Simulation summary

| compound | symmetry | theory | volume [Å³/atom] |
|---|---|---|---|
| cubic Co2Mg | Fd-3m | PBEsol | 12.8 |